DFT results

[PBEsol] trigonal Al3N2P (#156): formation energy from the elements = -0.89 eV atom⁻¹
[r²SCAN+D3(BJ)] monoclinic N2S3O (#9), 8 GPa: longest N bond length in the first coordination shell = 1.623 angstrom, relative volume change = -23.69 %
[LDA] YTa3Al8 (R3m): atomic volume = 16.1 Å^3/atom
[PBEsol] cubic AlAgCu4 (#216): formation energy from the elements = -0.02 eV atom⁻¹
[PBEsol] orthorhombic PdO2F (#20): atomic volume = 11.4 Å^3/atom
[HSE06] monoclinic CaMg5Se6 (#12), biaxially strained by +1% in the (100) plane, cell otherwise fixed: calculated energy gap = 2.94 eV
[LDA] rhombohedral HfTi3S8 (#166): bulk modulus B_0 = 56 GPa
[MACE-MPA-0 (machine-learned potential)] SnZn4Te5 (P3m1) (remark: without LO-TO splitting): maximum zone-center phonon frequency (no LO-TO splitting) = 178 cm⁻¹